DFT results

We ran DFT (PBEsol) on the band of the Si-O stretch of OH bonded to Si (2 modes per cell) at the reacting site before the step O-H* + (O)2Hf(NEtMe)2* → (O)3Hf(NEtMe)* + HNEtMe (earlier: Hf(NEtMe)4 binds at O-H and loses NEtMe as HNEtMe, then the grafted group loses NEtMe as HNEtMe to another O-H) on amorphous SiO2 slab bearing 4.1 OH per square nanometer of surface (A_cell = 1.5 nm²) (remark: not checked against measurements; one small patch, and a learned potential made the glass; rough, from few k-points) and found that its IR intensity per cell summed over both in-plane directions is 380 km/mol.